r2SCAN+D3(BJ) run on NbTi2SnS8 in C2, sheet, thickness of 3 layers finished: work function φ = 5.8 eV